First-principles data

HSE06 hybrid DFT predicts that Ag 3d5/2 in wurtz-stannite Ag2CdGeS4 has a core-level binding energy referenced to the VBM of 364.92 eV. HSE06 hybrid DFT predicts that the Cu 2p3/2 core level of Cu2O (space group Cmcm) has a core-level binding energy referenced to the VBM of 929.91 eV. HSE06 hybrid DFT gives the Al 2p3/2 core level of GdAlO3 perovskite (space group Pnma) a core-level binding energy referenced to the VBM of 70.67 eV. HSE06 hybrid DFT gives Se 3d5/2 in Ag3PSe4 (space group #31) a core-level binding energy referenced to the VBM of 53.15 eV. r2SCAN meta-GGA predicts that Ta 4f in wolframite-type GaO4Ta (reference: tantalum, in space group 229) has a core-level binding energy referenced to the VBM of 23.51 eV, a core-level shift of 1.91 eV, an initial-state CLS of 0.03 eV and a BE shift due to core-hole screening of 1.88 eV. HSE06 hybrid DFT gives Bi 4f7/2 in monoclinic BiO3Sr a core-level binding energy referenced to the VBM of 155.75 eV. r2SCAN meta-GGA predicts that Zn 2p in chalcopyrite P2SiZn (reference: zinc, in space group 194) has a core-level binding energy referenced to the VBM of 1021.21 eV, a core-level shift of -0.59 eV, an initial-state CLS of -1.16 eV and a BE shift due to core-hole screening of 0.56 eV. r2SCAN meta-GGA predicts that In 3d in indium aluminum arsenide In3AlAs4 (space group #215) (reference: indium, in space group 139) has a core-level binding energy referenced to the VBM of 443.82 eV, a core-level shift of -0.08 eV, an initial-state CLS of -0.62 eV and a BE shift due to core-hole screening of 0.54 eV. r2SCAN meta-GGA gives Na 1s in sodium calcium vanadium fluoride NaCaVF6 (space group #102) (reference: sodium, in space group 229) a core-level binding energy referenced to the VBM of 1071.79 eV, a core-level shift of -0.01 eV, an initial-state CLS of -3.15 eV and a BE shift due to core-hole screening of 3.14 eV. r2SCAN meta-GGA predicts that O 1s in cubic Gd2O3 (reference: IrO2, in space group 136) has a core-level binding energy referenced to the VBM of 527.49 eV, a core-level shift of -2.51 eV, an initial-state CLS of -3.92 eV and a BE shift due to core-hole screening of 1.41 eV. r2SCAN meta-GGA predicts that the Ge 3d core level of Ge4SeS3 (space group P-1) (reference: germanium, in space group 227) has a core-level binding energy referenced to the VBM of 29.90 eV, a core-level shift of 0.54 eV, an initial-state CLS of 0.05 eV and a BE shift due to core-hole screening of 0.48 eV. r2SCAN meta-GGA gives N 1s in C2N4Si (space group #224) (reference: TiN, in space group 225) a core-level binding energy referenced to the VBM of 397.49 eV, a core-level shift of 0.32 eV, an initial-state CLS of -2.39 eV and a BE shift due to core-hole screening of 2.71 eV. r2SCAN meta-GGA predicts that the O 1s core level of BaGd2O4 (space group Pnma) (reference: IrO2, in space group 136) has a core-level binding energy referenced to the VBM of 527.37 eV, a core-level shift of -2.63 eV, an initial-state CLS of -3.94 eV and a BE shift due to core-hole screening of 1.31 eV. HSE06 hybrid DFT predicts that N 1s in indium aluminum nitride InAl3N4 (space group #8) has a core-level binding energy referenced to the VBM of 394.24 eV. HSE06 hybrid DFT predicts that the Te 3d5/2 core level of MgCd3Te4 (space group P-43m) has a core-level binding energy referenced to the VBM of 568.69 eV. r2SCAN meta-GGA gives the Ba 3d core level of Ruddlesden-Popper Ba2SnO4 (space group I4/mmm) (reference: barium, in space group 229) a core-level binding energy referenced to the VBM of 777.96 eV, a core-level shift of -2.54 eV, an initial-state CLS of -4.37 eV and a BE shift due to core-hole screening of 1.83 eV.